Simulation summary

* SiH₃OC(CF₃)(CHC(CF₃)(O)) on the (100) surface of rhodium: rev-vdW-DF2 (remark: some starts fell apart, so it may be short-lived) shortest O-Rh distance (adsorbate O, surface Rh) 2.03 Å, shortest C-Rh distance (adsorbate C, surface Rh) 2.07 Å, longest oxygen-carbon bond length in the adsorbate 1.41 Å, max. C-C bond length (adsorbate) 1.53 Å, O–Si bond length in the adsorbate 1.73 Å, longest silicon-hydrogen bond length in the adsorbate 1.49 Å